Calculated properties

r2SCAN meta-GGA run on Cl/Al(111) at a coverage of 1.2 atoms/nm², recoil ejection of AlCl from the surface, kick along the outward normal to the group fragment of 1 Al and 1 Cl as a whole, which has 6 Al-Al bonds to the surface and whose Al lies 2.18 Å below the highest atom, 0.83 nm² cell at 0 K finished: mean length of its Al-Al bonds to the surface (before the kick) = 2.86 Å, Al-Cl bond length within the group (before the kick) = 2.18 Å, total Bader charge of the group (before the kick) = 0.00 e, Bader charge of the kicked Al (before the kick) = 0.83 e, mean Bader charge of the Al bonded to it (before the kick) = -0.01 e